Calculated properties

BaPo in Fm-3m / GGA-PBEsol / v<sub>L</sub> (polycrystal): 2.783 km/s / transverse sound velocity v<sub>t</sub> of the polycrystalline aggregate: 1.569 km/s / elastic-constant Debye temperature T<sub>D</sub>: 146.9 K
half-Heusler NiTiGe in F-43m / PBE0 / v<sub>L</sub> (polycrystal): 6.595 km/s / transverse sound velocity v<sub>t</sub> of the polycrystalline aggregate: 3.771 km/s / elastic-constant Debye temperature T<sub>D</sub>: 509.8 K
antiperovskite SnSr<sub>3</sub>O in Pm-3m / DFT-LDA / v<sub>L</sub> (polycrystal): 4.691 km/s / transverse sound velocity v<sub>t</sub> of the polycrystalline aggregate: 2.896 km/s / elastic-constant Debye temperature T<sub>D</sub>: 323.6 K
MnIrCoAl intermetallic in F-43m / SevenNet-0 (machine-learned potential) / v<sub>L</sub> (polycrystal): 4.903 km/s / transverse sound velocity v<sub>t</sub> of the polycrystalline aggregate: 1.875 km/s / elastic-constant Debye temperature T<sub>D</sub>: 269.1 K
IrPTe in P2<sub>1</sub>3 / PET-OMAD-S (machine-learned potential) / v<sub>L</sub> (polycrystal): 5.231 km/s / transverse sound velocity v<sub>t</sub> of the polycrystalline aggregate: 3.031 km/s / elastic-constant Debye temperature T<sub>D</sub>: 380.0 K
palladium nickel nitride Pd<sub>2</sub>Ni<sub>6</sub>N in Fm-3m / SevenNet-l3i5 (machine-learned potential) / v<sub>L</sub> (polycrystal): 5.378 km/s / transverse sound velocity v<sub>t</sub> of the polycrystalline aggregate: 2.434 km/s / elastic-constant Debye temperature T<sub>D</sub>: 366.5 K
cobalt copper selenide Co<sub>4</sub>CuSe<sub>8</sub> in F-43m / MACE-MPA-0 (machine-learned potential) / v<sub>L</sub> (polycrystal): 3.948 km/s / transverse sound velocity v<sub>t</sub> of the polycrystalline aggregate: 2.029 km/s / elastic-constant Debye temperature T<sub>D</sub>: 250.9 K
NaBa4Ta3O12 in Im-3m / GGA-PBEsol / v<sub>L</sub> (polycrystal): 5.686 km/s / transverse sound velocity v<sub>t</sub> of the polycrystalline aggregate: 3.319 km/s / elastic-constant Debye temperature T<sub>D</sub>: 454.9 K